Computed values

| Compound | Theory | Remark | Result |
|---|---|---|---|
| Ar(111) [Fm-3m] covered by HfIr3(111) [Pm-3m] | r²SCAN+rVV10 | - | minimum interfacial distance 3.42 Å; interface dipole barrier 0.523 eV |
| GaAs1−xSbx (x = 0.9375)/InxGa1−xAs (x = 0.5) (substrate: InP(001)) | HSE06+SOC | - | Ec(second layer) - Ec(first layer) -0.807 eV; Ev(first layer) - Ev(second layer) 0.771 eV; theoretical energy gap of the first layer 0.688 eV; theoretical energy gap of the second layer 0.652 eV |
| PtSeS/MoxW1−xSe2 (x = 0.25) bilayer | HSE06 with r²SCAN's spin-orbit shift | - | theoretical energy gap of the bottom layer 1.74 eV; theoretical energy gap of the top layer 2.11 eV |
| LaScO3(100)/Ni(111) interface | r²SCAN+rVV10 | this method failed a lab check: a work of adhesion's change between two substrates | W_sep 1.54 J m-2; work of adhesion (limited to the metal's work of cohesion) 1.54 J m-2; equilibrium wetting angle θeq 112 degrees |